Computed values

Q: What does DFT (r2SCAN) give for a free-standing 1.16 nm thick (100) film of Ir in Fm-3m (6 atomic layers, with 6.7 O atoms/nm² adsorbed in an ordered layer on the top face, 300 K, current along [011]) (remark: not checked against measurements)?
A: The ballistic conductance per width is 18.7 G₀/nm, the ballistic conductance per cross-sectional area is 1.26 ×10¹⁵ S/m², the ratio to the bulk's ballistic conductance per area is 0.626, the ratio to the bulk's conductivity (at the same constant relaxation time) is 0.397 and the ratio to the clean film's ballistic conductance (along the same crystal direction) is 0.740.

Task: estimate the RPBE on rescaled PBEsol geometries result for a free-standing (110) nanofilm (thickness 2.4 nm) of cobalt aluminide (CoAl) in #221 (12 atomic layers thick, [1-10] transport direction, T = 300 K) (remark: not checked against measurements).
Answer: ballistic conductance per width (Fermi level shifted by -0.2 eV) 13.1 G₀/nm, ballistic conductance per width (Fermi level shifted by -0.1 eV) 11.5 G₀/nm, ballistic conductance per width (Fermi level shifted by +0.1 eV) 13.2 G₀/nm and ballistic conductance per width (Fermi level shifted by +0.2 eV) 17.5 G₀/nm

Q: What does PBEsol on rescaled r2SCAN geometries give for a free-standing (110) nanofilm (thickness 2.23 nm) of molybdenum (Mo) in #229 (10 atomic layers thick, [001] transport direction, T = 300 K) (remark: not checked against measurements)?
A: The ballistic conductance per width is 38.3 G₀/nm, the ballistic conductance per cross-sectional area is 1.34 ×10¹⁵ S/m², the ratio to the bulk's ballistic conductance per area is 1.02 and the ratio to the bulk's conductivity (at the same constant relaxation time) is 0.892.

Q: What does DFT (r2SCAN) give for a free-standing 0.75 nm thick (100) film of RuAl in Pm-3m (5 atomic layers, both faces Al-terminated, with 5.6 F atoms/nm² adsorbed in an ordered layer on the top face, 300 K, current along [010]) (remark: not checked against measurements)?
A: The ballistic conductance per width (Fermi level shifted by -0.2 eV) is 8.26 G₀/nm, the ballistic conductance per width (Fermi level shifted by -0.1 eV) is 7.40 G₀/nm, the ballistic conductance per width (Fermi level shifted by +0.1 eV) is 5.08 G₀/nm and the ballistic conductance per width (Fermi level shifted by +0.2 eV) is 5.33 G₀/nm.

Task: estimate the RPBE on rescaled r2SCAN geometries result for a free-standing 0.69 nm thick (100) film of ZrN in Fm-3m (3 atomic layers, 300 K, current along [001]) (remark: not checked against measurements).
Answer: ballistic conductance per width 8.18 G₀/nm, ballistic conductance per cross-sectional area 0.916 ×10¹⁵ S/m², ratio to the bulk's ballistic conductance per area 0.889 and ratio to the bulk's conductivity (at the same constant relaxation time) 0.781

Q: What does r2SCAN on rescaled PBEsol geometries give for a free-standing 3.05 nm thick (110) film of Pt in Fm-3m (22 atomic layers, 300 K, current along [001]) (remark: not checked against measurements)?
A: The ballistic conductance per width (Fermi level shifted by -0.2 eV) is 66.7 G₀/nm, the ballistic conductance per width (Fermi level shifted by -0.1 eV) is 69.2 G₀/nm, the ballistic conductance per width (Fermi level shifted by +0.1 eV) is 54.4 G₀/nm and the ballistic conductance per width (Fermi level shifted by +0.2 eV) is 44.7 G₀/nm.

Task: estimate the RPBE on rescaled r2SCAN geometries result for a free-standing (100) nanofilm (thickness 0.93 nm) of Mo3Al in #223 (7-atomic-layer slab, Al/Mo termination on both surfaces, T = 300 K, transport along the higher-conductivity in-plane <100> direction) (remark: not checked against measurements).
Answer: ballistic conductance per width 7.63 G₀/nm, ballistic conductance per cross-sectional area 0.632 ×10¹⁵ S/m², ratio to the bulk's ballistic conductance per area 1.12 and ratio to the bulk's conductivity (at the same constant relaxation time) 0.868

Task: estimate the PBEsol + non-self-consistent spin-orbit coupling on rescaled r2SCAN geometries result for a free-standing (0001) nanofilm (thickness 0.8 nm) of molybdenum phosphide (MoP) in #187 (5-atomic-layer slab, Mo termination on both surfaces, ordered Cl overlayer adsorbed on the upper one at a coverage of 5.5 atoms/nm², 300 K, current ∥ [1-100]) (remark: not checked against measurements; the adsorbed atoms are so close that they probably repel and overlap).
Answer: ballistic conductance per width 7.54 G₀/nm, ballistic conductance per cross-sectional area 0.740 ×10¹⁵ S/m², ratio to the bulk's ballistic conductance per area 1.19 and ratio to the bulk's conductivity (at the same constant relaxation time) 0.510